| crystal | case | functional | remark | result |
|---|---|---|---|---|
| (111) surface of silicon with one Cl atop every top-layer Si atom | etch step (*Si)2SiCl2 + H(g) → (*Si)SiHCl2 + *Si• (H• breaking the Si-Si back bond; once the site has reacted with 1 Cl2), 1.15 nm² supercell | r²SCAN+rVV10 | this method missed its lab check on barriers; an adsorbed atom starts beneath the surface; includes the strain of a crowded layer; its electronic state is in doubt; semilocal DFT tends to lower or remove radicals' barriers; the path was followed in a higher electronic state | reverse barrier 2.57 eV |
| hydroxylated α-cristobalite SiO2(101) (4.9 OH/nm², single silanols) | etch step (*CH2)SiF3 + HF(g) + NH3(g) → *CH3 + NH3(g) + SiF4(g) (HF breaking the last Si-C back bond, with NH3 as the proton's relay), cell area 1.63 nm² | rev-vdW-DF2//r²SCAN+rVV10 | r2SCAN+rVV10 missed its lab check on barriers; a barrierless path may exist; a higher saddle may lie on the way; the saddle covers only a later part of the step; the saddle covers only part of the step | reverse barrier (from the adsorbed products) 1.47 eV |